Computed values

surface reaction CH₂CO_ads → CH₂C_ads + O_ads on single-crystal Ir(211) by non-spin-polarized r²SCAN+rVV10//rev-vdW-DF2 in VASP (remark: the same calculation in rev-vdW-DF2 missed its lab check; these minima needn't be the lowest) → ΔE‡_fwd relative to the local minimum adjoining the TS on the reactant side 0.381 eV, intrinsic reverse barrier from the local minimum adjoining the transition state on the product side 0.617 eV
a-Si₃N₄ with 4.3 NH₂/nm² and 4.3 NH/nm², Cl atom (bonded to Al; one of 3 alike) of intact adsorbed AlCl3, coverage 0.86 per nm² by HSE06 ΔSCF on r²SCAN+rVV10 geometries (remark: not checked against measurements; one small patch, and a learned potential made the glass; the surface is metastable, as it has a lower form) → Cl 2p3/2 core-electron binding energy shift (ΔCEBE) relative to Cl bound to Al in an isolated AlCl₃ molecule -3.45 eV
tetragonal V₅Si₃ (I4/mcm), r2SCAN structure by GGA-PBEsol → resistivity–mean free path product for transport along a, constant-λ approximation 23.3 ×10⁻¹⁶ Ω m², (ρ₀λ)_c, constant mean free path 26.5 ×10⁻¹⁶ Ω m², product of bulk resistivity and electron mean free path ρ_0λ (constant λ, conductivity averaged over directions) 24.3 ×10⁻¹⁶ Ω m²
monoclinic ZnGaInO₄ (P2/m), N substituting for O neighboring N substituting for O (N(O)–N(O)), Ga and Zn ordered in rows, charge +3, spin 1/2, on the O site with 2 Ga and 2 Zn at a mean 1.99 Å and the O site with 1 Ga and 3 In at a mean 2.15 Å, about Cs symmetry, nucleus: Zn with 3 O at 1.92 to 1.94 Å, 3.22 Å from the atom with the most spin, mean of 2 alike by r²SCAN on HSE06 geometries → ⁶⁷Zn electric quadrupole coupling e²qQ/h 47.0 MHz, site spin magnetisation (Voronoi-cell integration) 0.018 electrons
transition state of the gas-phase ligand exchange Cu(iPr-amd) + SiH3N(CH3)2 → Cu(N(CH3)2) + SiH3N(C(CH3)(NCH(CH3)2))(CH(CH3)2), singlet path, step 1 of 2; iPr-amd: N,N'-diisopropylacetamidinate by ωB97X-D3(BJ) → r(Cu–N) of the scissile bond 1.87 Å, Mayer bond order of the Cu–N bond broken in the reaction 0.72, r(Si–N) of the scissile bond 1.85 Å, Mayer bond order of the Si–N bond broken in the reaction 0.77, Cu-N internuclear distance for the bond formed in going from reactants to products 1.95 Å, MBO(Cu–N) for the bond formed during the reaction 0.56
monoclinic Al₇BN₈ (Cm), P substituting for B (P(B)), an ordered alloy, with the pure elements as reservoirs by rev-vdW-DF2 with HSE06 band edges (remark: not checked against measurements) → defect formation energy at mid-gap 1.16 eV, defect charge state q (E_F at midgap) 2 e
Ta in place of Hf paired with N in place of O at the 180° domain wall on (010) in polar orthorhombic (Pca21) HfO2, with the tetragonal pattern kept and the polar layers in register, charge 0, defect at (0, 0, 0) and (0.25, -0.25, 0.25) of the non-polar parent's cell, 3-fold O site, one defect per 53 Å² of wall, wall moving with oxygen staying in its cation tetrahedron by PBEsol on r²SCAN+rVV10 geometries (remark: not checked against measurements) → energy barrier for the DW to step through the point defect, easy direction of motion 0.047 eV, domain-wall step barrier through the defect, harder direction 0.228 eV, overall DW propagation barrier across the defect site (easier direction) 0.335 eV, overall energy barrier for the domain wall to pass the defect, harder direction 0.793 eV, domain-wall propagation barrier in the absence of the defect, at equal wall area 0.234 eV
methylated amorphous SiO₂ with 2.8 Si-CH₃/nm² and 1.4 OH/nm² (model of SiOCH), reaction [C2H3O2]* + Ru(dmpd)2 → dmpd* + [C2H3O2]Ru(dmpd) (Ru(dmpd)2 = bis(2,4-dimethylpentadienyl)ruthenium) at a full inhibitor layer of acetic acid (bound by AcOH + OH* → C2H3O2* + H2O; 0.7 per nm²), 1.45 nm² cell by optB88-vdW//r²SCAN+rVV10 (remark: not checked against measurements; one patch of a glass that a learned potential made; the slab may have a lower form) → ΔE, separated reactants → separated products 1.39 eV
Ti-substituted wurtzite Al₀.₆₇Sc₀.₃₃N (cation-site fraction 6.25%) with compensating cation vacancies (cation-site fraction 2.08%), stress-free, one quasi-random Al28Sc16Ti3N48 cell, single domain by r²SCAN (remark: not checked against measurements) → elastic stiffness constant C11 297 GPa, elastic stiffness constant C12 155 GPa, elastic stiffness constant C13 130 GPa, elastic stiffness constant C33 170 GPa, elastic stiffness constant C44 112 GPa
the aqueous cleavage of the Si-H bond of SiH(SiH3)2-H (a cluster model of silicon) by HF2⁻ with NH4⁺, 3 further explicit waters, etchant at 1 mol/L, its parts already together, associative path by ωB97M-V/SMD//B3LYP-D4 (remark: this method missed its lab check) → Gibbs free energy of the reactant complex relative to the separated reactants at 25 °C 29.6 kJ mol⁻¹, ΔG_TS1 vs. isolated reactants (Si–F bond making plus 2 H transfers, T = 25 °C) 75.0 kJ mol⁻¹, free energy of the adduct intermediate relative to the isolated reactants at 25 °C 69.4 kJ mol⁻¹, G(TS2) − G(separated reactants) for the Si–H bond-breaking and H-transfer step at 25 °C 83.3 kJ mol⁻¹, G(product complex) − G(separated reactants) at 25 °C -39.4 kJ mol⁻¹
Ba-doped polar orthorhombic Hf₀.₅Zr₀.₅O₂ (Pca2₁) with Ba on 6.25% of cation sites and charge-compensating vacancies on 3.12% of O sites, stress-free, one quasi-random Hf15Zr15Ba2O62 cell by GGA-PBEsol → mean static relative permittivity at constant strain 25.0, κ along the long axis a (static, fixed strain) 22.7, b-axis static k value at fixed strain 25.3, polar-axis (c) static dielectric constant, strain-clamped 26.9
4H-SiC (P63mc), Hg on Si's site, on the hexagonal site of Si, net spin 3 μB at charge +1 and 2 μB at charge 0 by HISS → ΔQ (+1/0) 1.21 amu^½ Å, largest atom displacement on changing charge state, +1/0 0.07 Å
a Si vacancy near the interface of HfO2/SiO2 on Si0.75Ge0.25(001) strained to Si, 7.3 Å into the Si0.75Ge0.25 from interface 1, the upper (001) face of Si0.75Ge0.25 against SiO2, at a site bonded to 2 Ge + 2 Si by HSE (remark: one site in one model; one charge is only metastable; not converged with the cell's size; a charge may be bound only by the small cell; an unsure charge correction; this method missed its lab check) → -2/-4 trap level above the Si₀.₇₅Ge₀.₂₅ valence band edge -0.50 eV, thermodynamic transition level (-2/-4), energy below the conduction band edge of Si₀.₇₅Ge₀.₂₅ 1.42 eV, thermodynamic transition level ε(-2/-4) relative to the valence band maximum of amorphous SiO₂ 3.74 eV, separation between the amorphous SiO₂ conduction-band edge and the -2/-4 trap level, E_C − E_t 3.73 eV, thermodynamic transition level ε(-2/-4) relative to the valence band maximum of amorphous HfO₂ 2.98 eV, separation between the amorphous HfO₂ conduction-band edge and the -2/-4 trap level, E_C − E_t 2.58 eV
amorphous indium-gallium oxide (3:1 In:Ga), O atom (bonded to 1 In and 2 Ga; to 2 In and 2 Ga without the defect; 2.62 Å from the defect) at interstitial H (charge +1; as a hydroxyl; nearest metals Ga at 2.4 Å, In at 2.5 Å, Ga at 2.5 Å, In at 2.5 Å and In at 2.6 Å) by r²SCAN (remark: such values missed their lab check; a learned potential made the glass; the structure isn't a minimum in HSE06) → ¹⁷O quadrupole coupling constant (C_Q) 4.70 MHz, η_Q 0.58
non-crystalline In–Ga–Zn oxide with [In]:[Ga]:[Zn] = 3:1:2, Zn atom (bonded to 4 O at 1.93 to 2.11 Å), defect-free, quenched sample 7 by HSE06 on r²SCAN geometries (remark: such values missed their lab check; a learned potential made the glass) → ⁶⁷Zn quadrupole coupling constant (C_Q) -21.0 MHz
cubic AlNi₃ (Pm3̄m), F bound to the Al vacancy, F next to 1 Al and 2 Ni, one Ni atom moved from its own site to a site of Al by r²SCAN (remark: run without spin, though r2SCAN would give the crystal moments; rough, from a coarse k-mesh) → trace of the relaxation volume tensor 1.6 Å³
α-Al2O3 (R-3c), C on O's site next to a vacancy of O, charge +1, spin 1/2, about C1 symmetry, nucleus: O with 4 Al at 1.86 to 1.98 Å, 2.79 Å from the atom with the most spin by PBEsol on HSE06 geometries → isotropic hyperfine interaction with the oxygen-17 nucleus -20.9 MHz, axial component of the ¹⁷O hyperfine tensor, (A∥ − A_iso)/2 -5.64 MHz, quadrupolar coupling constant χ of oxygen-17 2.16 MHz, site spin magnetisation (Voronoi-cell integration) 0.039 electrons
SiH₃ on Ni/Si-terminated NiSi(111) with 5.2 preadsorbed CH₃ per nm², 1.16 nm² cell by r²SCAN+rVV10//rev-vdW-DF2 (remark: the same calculation in rev-vdW-DF2 missed its lab check on clean surfaces) → ΔE_form (ref. SiH₄(g) and H₂(g)) -0.52 eV, change in adsorbate binding energy from the clean surface (positive = weakened, negative = strengthened) 0.45 eV
oxygen incorporated at one Si lattice site 0.5 Å beneath the Si-terminated (112) surface of MoSi₂ (tetragonal), O relaxes off the site by rev-vdW-DF2 (remark: this method missed its lab check on pure metals) → substitution energy ΔE_sub (O reservoir: H₂O gas minus H₂, Si reservoir: solid Si) 0.31 eV, segregation energy relative to the equivalent site 4.4 Å below the surface (negative if this site is favored) -3.10 eV
oxygen-deficient Al-doped rutile TiO₂ (2 Ti-site Al and 1 O vacancy in 8 f.u.), lowest arrangement found, (101) film at +2% biaxial strain, space group P1 by r²SCAN+rVV10 (remark: not checked against measurements) → effective coordination number of Ti 5.3, maximum Ti displacement from the ideal position 0.46 Å, maximum O displacement from the ideal position 0.29 Å
non-crystalline In–Ga–Zn oxide with [In]:[Ga]:[Zn] = 2:3:1, O atom (bonded to 1 In and 2 Ga at 1.85 to 2.14 Å) (the lower in coupling of 2 such), defect-free, quenched sample 2 by HSE06 on r²SCAN geometries (remark: such values missed their lab check; a learned potential made the glass) → ¹⁷O quadrupole coupling constant (C_Q) 3.62 MHz
bixbyite In₂O₃, O interstitial neighboring Ga substituting for In (Oᵢ–Ga(In)), charge +2, on the In site with 6 O at 2.13 to 2.23 Å, atom: O with 2 O at 1.45 to 1.46 Å and 1 Ga at 1.94 Å, part of the defect by r²SCAN → ground-state Bader charge of O -0.21 e, change in O Bader charge relative to the perfect crystal 1.08 e
Cu monomer on a monolayer of Pd strained pseudomorphically to Ru(0001) by r²SCAN+rVV10 (remark: this method missed its lab check on metal adatoms; the added element's arrangement is assumed) → adsorption energy relative to the free atom (negative = bound) -3.133 eV
In-doped 4H-SiC (P6₃mc, 1.0×10²¹ cm⁻³, 2.08% of Si sites substituted), periodic array of neutral dopants, site beside 4 C (hexagonal), at the undoped r2SCAN lattice, site symmetry 3m, no spin-orbit coupling by HSE06 on r²SCAN geometries (remark: not checked against measurements; another form is close in energy, and other methods may prefer it; its carriers are neither clearly free nor bound) → band velocity relative to the undoped band's (corrected for the array's band folding, valence band, at the level that one hole per dopant would reach) 0.79, unfolded VB spectral weight retention at the one-hole-per-dopant level 66 %, share of the band on In (valence band, at the level that one hole per dopant would reach) 7.1 %, share of the band on the replaced atom before doping (valence band, at the level that one hole per dopant would reach) 0.5 %